At the DFT (r2SCAN) level, GaPSe2S2 [No. 16] shows a Kurtz–Perry effective second-harmonic generation coefficient dKP of 5.85 pm/V, a maximum second-order NLO coefficient d for co-polarized fundamental and SH waves of 7.99 pm/V and a nonlinear optical Miller delta δM of 0.110 pm/V.

According to r2SCAN with spin–orbit coupling, positive charge carriers (holes) in Sc4Ba3O9 [No. 166] has a Seebeck coefficient at 900 K and a carrier concentration of 1e+18 cm⁻³ of 782 μV/K, a Seebeck coefficient at 900 K and a carrier concentration of 1e+19 cm⁻³ of 584 μV/K, a Seebeck coefficient at 900 K and a carrier concentration of 1e+20 cm⁻³ of 389 μV/K and a Seebeck coefficient at 900 K and a carrier concentration of 1e+21 cm⁻³ of 217 μV/K.

According to r2SCAN with spin–orbit coupling, Sn7GeO16 [No. 71] has a S (undoped, τ ∝ 1/DOS, 900 K) of -990 μV/K.

At the r2SCAN+U level, InNiTeO6 [No. 102] (remark: may be too low, without LO-TO splitting) shows a frequency of the highest phonon mode of 747 1/cm.